First-principles data

Crystal, Theory, Distance to the nearest W atom (at the easiest hop's saddle) [Å], Height above the clean surface's outermost atom (at the easiest hop's saddle) [Å], Bader charge (at the easiest hop's saddle) [e], Magnitude of its Hirshfeld spin moment (at the easiest hop's saddle) [μB]
one Ti atom adsorbed on the W(110) slab with an applied equibiaxial tensile strain of 3%, r2SCAN+rVV10, 2.52, 2.01, 0.81, 1.26